First-principles data

tetragonal Os2 Pu1 Si2 in I4/mmm / DFT-PBEsol / calculated band gap 0.00 eV
hexagonal Si1 Sn1 in P6₃mc / DFT-r2SCAN / calculated band gap 0.45 eV